First-principles data

## Pt$_3$AuB (P$\bar{6}$2m, no. 189)
r2SCAN results
V/N: 14.3 Å3/atom

## NbCo$_2$P$_3$ (P$\bar{6}$m2, no. 187)
r2SCAN results
V/N: 13.1 Å3/atom